Calculated properties

unsupported 8-cation-layer Hf0.5Zr0.5O2 (001) slab cleaved from the tetragonal P42/nmc phase, indexed on a 3.6 × 3.6 × 5.2 Å cell, Hf and Zr in alternate planes, in-plane lattice relaxed, with areas as cut, bare by PBEsol on r²SCAN+rVV10 geometries (remark: not checked against measurements; the film left that phase as it relaxed, and what it became depends on the search) → surface excess energy per unit area relative to the parent crystal, averaged over both sides 0.904 J m⁻², relative energy with the bulk monoclinic (P21/c) phase set to zero 287.4 meV per cation, absolute vacuum-level difference between the two surfaces 0.01 eV
α-quartz SiO2, interstitial O complexed with a P dopant on a Si site, charge -1, atom: P with 5 O at 1.58 to 1.69 Å and 1 Si at 2.61 Å, part of the defect by PBEsol ΔSCF on r²SCAN geometries (remark: such values missed their lab check, which had only other elements) → P 2p core-level binding energy shift relative to substitutional P on the Si site in charge state +1 -3.30 eV
InGaZnO4 (P2/m), Li dopant on a Zn site, Ga and Zn ordered in rows, charge +1, spin 1, about C1 symmetry, nucleus: Ga with 4 O at 1.84 to 1.87 Å, 2.66 Å from the atom with the most spin by HSE06 → ⁶⁹Ga quadrupolar coupling constant CQ 8.27 MHz, η_EFG 0.33, Voronoi atomic spin population ρ -0.004 electrons, atomic s spin population ρs (PAW sphere) -0.002 electrons, PAW-sphere p spin population of the atom -0.004 electrons, d-projected spin magnetization within the atom's PAW sphere 0.001 electrons
fcc Rh, N interstitial defect, in the lowest form on its migration path by r²SCAN (remark: the same calculation in PBEsol missed its lab check) → diagonal component of the isotropic elastic dipole tensor, P11 = P22 = P33 (positive for lattice expansion) 15.0 eV
gaseous TiCpF, name: (cyclopentadienyl)fluorotitanium by PBE0-D3(BJ)//ωB97X-D3(BJ) (remark: not checked against measurements) → vertical IP 6.56 eV, adiabatic ionization energy (AIE) 6.41 eV, vertical electron affinity 0.44 eV
CH3C(CH)OH adsorbed on Ru(0001) by optB88-vdW//rev-vdW-DF2 (remark: the same calculation in rev-vdW-DF2 missed its lab check) → reaction energy to form it from the gases CH4, H2O and H2 2.07 eV
Mn-decorated Σ7(321)/[-111] STGB in fcc-Ir, substituting for Ir, 1.21 solute atoms per nm² by PBEsol + Landauer transport (remark: the same calculation in r2SCAN missed its lab check on pure metals' clean boundaries; what a magnetic solute adds depends strongly on the functional; may not be converged) → solute contribution to the specific grain boundary resistance 0.033 fΩ m², specific resistance (resistance × area) 0.756 fΩ m², average electron reflection coefficient 60.4 %, conductance per area from the Landauer formula 0.7989 ×10¹⁵ S/m²
gas-phase conversion of Rh(CH2CHCH2)(CO)2 to Rh(NH2NH)(CO)2 via protonolysis by N2H4 with release of CH3CHCH2 by transition-state theory with Eckart tunneling on CCSD(T)//ωB97X-D3(BJ) (remark: the same calculation in ωB97M-V missed its lab check on rates; its basis overbinds saddles with such heavy atoms, so the barrier is probably too low) → common logarithm of the high-pressure limiting rate coefficient in cm³ molecule⁻¹ s⁻¹ at 100 °C -25.0, common logarithm of the high-pressure limiting rate coefficient in cm³ molecule⁻¹ s⁻¹ at 200 °C -22.8, common logarithm of the high-pressure limiting rate coefficient in cm³ molecule⁻¹ s⁻¹ at 300 °C -21.4, common logarithm of the high-pressure limiting rate coefficient in cm³ molecule⁻¹ s⁻¹ at 400 °C -20.3